[HSE] Cs₂AuP (Cmcm): Debye temperature from elastic wave velocities = 93.86 K